At the PBE level, monoclinic ordered Hg0.25Zn0.75Se (space group Cm, no. 8) shows a formation energy of -0.5 eV atom⁻¹.
According to PET-OMat-S+D3(BJ) (machine-learned potential), Cd7S5Se2 (space group R3m) has a formation energy of -0.6 eV atom⁻¹.